DFT results

crystal, space group, system, theory, remark, result
LaRh2Si2N, I4/mmm, "F substituting for N, 1 in 5", HSE06, doubtful: it includes the strain energy of another functional's geometry, ΔE_sub -1.1 eV
SrNiCu2, R-3m, "(11-20) surface, 8.2 Å film", PBEsol, -, "near-Fermi-level density of states (DOS, window half-width ≈ 0.2 eV) 0.515 states/eV per atom"
ScPd2In2, P-3m1, "neutral In vacancy, 30-atom cell", r2SCAN, -, "avg. 1NN radial relaxation around the defect (+ outward, − inward) -0.047 Å; largest host-atom relaxation distance 0.178 Å"
MgTi4InN2, P-6m2, "F substituting for N, 1 in 8", r2SCAN+SOC, -, "near-Fermi-level density of states (DOS, window half-width ≈ 0.4 eV) 0.560 states/eV per atom"
IrPdCuGa, F4̄3m, -, r2SCAN, -, length of lattice vector a 5.994 Å; density ρ 13.32 g/cc; nearest-neighbor distance averaged over all atoms 2.595 Å; min. internuclear distance 2.595 Å
La₂RhAgBi₄, P4̄m2, -, r2SCAN, -, length of lattice vector a 4.686 Å; unit-cell edge length c 10.13 Å
V₃Fe₂ (110) surface, P4/mmm, 6.1 Å thick film, PBEsol, -, magnetic moment 0.1 Bohr magnetons per atom
Ti₆VCrMn₈, I4/mmm, -, r2SCAN, -, atomic volume 13 Å³/atom
TiCoCu, P4/nmm, "Zn dopant on a Cu site, on 1 of 8 sublattice sites", PBEsol, -, length of lattice vector a 3.067 Å; unit-cell edge length c 7.934 Å; avg. dopant–NN distance (14 neighbors) 2.739 Å; relative change in mean atomic volume 0.610 %
rhombohedral aluminium carbide, -, "As dopant on a C site (5-fold site), on 1 of 27 sublattice sites", LDA, doubtful: it includes the strain energy of another functional's geometry, ΔE_sub 2.7 eV
Tl2ZrF6, P-3m1, "(10-10) surface, 15.8 Å film", PET-OMAD-S (machine-learned potential), -, γ_surf 0.1 J/m^2
Ir2Rh9Pt, P4/mmm, "neutral H interstitial, 48-atom cell, from the pure elements", r2SCAN, -, formation energy E_f 0.3 eV
ordered Cd₀.₃₇₅Zn₀.₆₂₅Te, Pmm2, "neutral Te vacancy (site 5 of 6), vs. pure elements, 32 atoms/cell", r2SCAN+rVV10, -, formation energy E_f 2.8 eV
ordered V₆Zn₁.₅Hg₀.₅N, I4mm, -, r2SCAN, -, enthalpy of formation -0.3 eV/atom
Ru2Al3, Fmmm, -, PBEsol, -, "near-Fermi-level density of states (DOS, window half-width ≈ 0.4 eV) 0.366 states/eV per atom"
ordered Hf₁.₅Ti₁.₅Al₀.₅In₀.₅, Pmm2, -, PBEsol, -, atomic volume 19 Å³/atom
ordered Ba₀.₅Ca₀.₅ZnSn, Cm, -, SevenNet-l3i5 (machine-learned potential), -, atomic volume 28 Å³/atom
ScPdNi₄, F4̄3m, "Y dopant on a Sc site, on 1 of 4 sublattice sites", optPBE-vdW, -, "near-Fermi-level density of states (DOS, window half-width ≈ 0.4 eV) 1.371 states/eV per atom"
BaBiS₂F (100) surface, P4/nmm, 4.2 Å thick film, r2SCAN, -, E_vac − E_VBM 5.9 eV
Sc₃Rh₇P₄, C2/m, "neutral Rh vacancy (site 2 of 4), supercell of 28 atoms", HSE06, -, "near-Fermi-level density of states (DOS, window half-width ≈ 0.4 eV) 0.367 states/eV per atom"
ordered Ta₀.₅Nb₀.₅CuAl, Amm2, -, r2SCAN, "doubtful: the average over energy may be far from the value at the Fermi level itself, and can even change the other way", "near-Fermi-level density of states (DOS, window half-width ≈ 0.4 eV) 0.653 states/eV per atom"
Zr₅In₃, P6₃/mcm, "neutral native Zr interstitial, supercell of 32 atoms", r2SCAN, doubtful: the result may have an error that comes from the set-up or the analysis, largest host-atom relaxation distance 1.925 Å
K₂TlBr₃ (100) surface, Immm, 9.3 Å thick film, r2SCAN, -, calculated band-gap energy 3.9 eV
lead diiodide, -, "Ag dopant on a Pb site in a sheet, on 1 of 12 sublattice sites", HSE06, "doubtful: the run may have ended in a false, metastable or unconverged electronic or spin state", EA 6.2 eV
U2Co2Sn, P4/mbm, "(100) surface, 7.2 Å film", PBEsol, -, magnetic moment 0.6 Bohr magnetons per atom
HfZrSeTe3, Cm, "Sb substituting for Te (site 2 of 3), 1 in 18", r2SCAN+D3(BJ), -, ΔE_sub 1.5 eV
Sc3Hf2N4, C2/m, "(001) surface, 6.7 Å film", PBEsol, -, work function φ 3.7 eV
Ca₅Si₂Bi, Fmmm, "neutral Bi vacancy, supercell of 32 atoms", HSE06, -, "near-Fermi-level density of states (DOS, window half-width ≈ 0.4 eV) 0.244 states/eV per atom"
YGaI₄, C2/m, -, HISS, -, calculated band-gap energy 2.1 eV
rocksaline MgMoN₂, -, "Sn dopant on a Mg site, on 1 of 8 sublattice sites", r2SCAN+rVV10, -, calculated highest occupied to lowest unoccupied eigenvalue gap 0.000 eV
Al5GaP2As4, C2, -, HSE06, -, atomic volume 18 Å³/atom
HCdOF (100) surface, Pmn2₁, 12.1 Å thick film, r2SCAN+rVV10, -, E_vac − E_VBM 6.6 eV